First-principles data

Formula, Space group, System, Theory, Remark, Result
ordered NaTa0.5Nb0.5O3, P4/mmm, -3% (001) biaxial strain, PBEsol, doubtful, hole eff. mass (directional harmonic avg.) 1.573 m_0
ordered Hf0.5Zr0.25Ti0.25O2, Cm, -3% (010) biaxial strain, r2SCAN, -, hole eff. mass (directional harmonic avg.) 2.532 m_0; mean in-plane stress σ∥ (positive = tensile) -12.45 GPa
ordered InSe0.25S0.75, Pm, -, PBEsol, -, hole eff. mass (directional harmonic avg.) 0.308 m_0
CuInW2O8, P2, -, r2SCAN, doubtful, hole eff. mass (directional harmonic avg.) 2.810 m_0